DFT results

Calculations on MoO2Cl2 adsorbed on a full inhibitor layer of aniline (bound by aniline + NH2* → C6H6N* + NH3; 3.8 per nm²) on amine-functionalized monoclinic HfO2(001) bearing 3.8 bridging NH2 and 3.8 bridging OH groups per square nanometer (1.06 nm² supercell) with rev-vdW-DF2//r²SCAN+rVV10 (remark: not checked against measurements; the slab has a lower form) yield a molecular adsorption energy (negative if bound) of -0.41 eV.
With transition-state theory on optB88-vdW//r²SCAN+rVV10, we obtain for tetrakis(dimethylamido)hafnium adsorbed on a full inhibitor layer of aniline (bound by aniline → C6H6N* + H*; 1.4 per nm²) on amorphous SiO2 after drying, with exposed, strained Si and a free OH coverage of 1.4 per nm² (A = 1.45 nm², P = 10 Pa) (remark: not checked against measurements; one patch of a glass that a learned potential made; the slab has a lower form; with estimated vibrations) a log10 of the equilibrium fractional coverage by the intact molecule, ignoring reactions (250 °C) of -0.1.
With r²SCAN+rVV10, we obtain for the reaction Ru(EtCp)(dmpd) → C14H19Ru* + H* (by C-H scission; Ru(EtCp)(dmpd) = (2,4-dimethylpentadienyl)(ethylcyclopentadienyl)ruthenium) at a full inhibitor layer of acetylacetone (enol) (bound by Hacac → C5H7O2* + ½ H2; 2.7 per nm²) on bare Cu(111) (1.48 nm² cell) (remark: an unconfirmed saddle; the inhibitors move aside, over an unknown barrier) a reacting C-H distance at the transition state of 1.76 Å, a reacting H-Cu distance at the transition state of 1.58 Å and a reacting C-Cu distance at the transition state of 2.08 Å.
Calculations on tricarbonyl(trimethylenemethane)ruthenium adsorbed on a full inhibitor layer of (3-aminopropyl)triethoxysilane (bound by APTES → SiC9H22NO3* + ½ H2; 1.3 per nm²), less one molecule per cell, on bare Ru(0001) (1.57 nm² cell) with r²SCAN+rVV10 yield a shortest distance from the molecule's C to the surface's Ru of 2.43 Å, a height of the precursor's Ru above the undisturbed layer's top heavy atom of -2.3 Å and a net Bader charge of the adsorbed molecule of -0.25 e.
With rev-vdW-DF2//r²SCAN+rVV10, we obtain for Mo(CO)6 adsorbed on a full inhibitor layer of hexafluoroacetylacetone (enol) (bound by Hhfac → C5HO2F6* + ½ H2; 2.8 per nm²), less one molecule per cell, on bare TiN(100) surface (1.78 nm² supercell) (remark: not checked against measurements; its electronic state is in doubt) a molecular adsorption energy (negative if bound) of -0.11 eV.
Calculations on the reaction HfCp2Cl2 → Hf(C5H5)2Cl* + Cl* (HfCp2Cl2 = dichlorobis(cyclopentadienyl)hafnium) at a full inhibitor layer of aniline (bound by aniline → C6H6N* + ½ H2; 2.7 per nm²) on clean (110) surface of tungsten (1.48 nm² supercell) with optB88-vdW//r²SCAN+rVV10 (remark: not checked against measurements) yield a reaction energy (from the separated reactants to the adsorbed products) of -0.95 eV.